Computed values

crystal, symmetry, system, method, result
orthorhombic Ti₄Mn₂Rh₄Au₂AlGa₃, Fmm2, -, DFT-r2SCAN, density 9.833 g/cm³; mean distance to the nearest neighbour 2.594 Å; lattice constant a 8.450 Å; lattice constant b 8.464 Å; lattice constant c 12.68 Å; mean distance from Ga to its 13 nearest neighbours 2.776 Å
triclinic Sc₃In₇, P1̄, -, DFT-HSE06, density of states within about 0.4 eV of the Fermi level 0.425 states/eV per atom
FeZn2, Cmcm, "(001) surface, 4.2 Å film", DFT-r2SCAN, surface energy 1.3 J/m2
(110) cubic RuPtP surface, F4̄3m, 15.7 Å film, DFT-PBEsol, work function 5.0 eV